Calculated properties

crystal, symmetry, case, theory, remark, average lattice thermal conductivity at 600 K (r2SCAN+U) [W m-1 K-1], r2SCAN+U BTE phonon thermal conductivity κph in the direction of poorest heat conduction at 600 K [W m-1 K-1], "lattice thermal conductivity anisotropy κ_max/κ_min at 600 K (r2SCAN+U, BTE)"
CrGaO3, R-3, temperature: 600, Boltzmann equation in r2SCAN+U, without scattering by spins, 7.71, 7.58, 1.05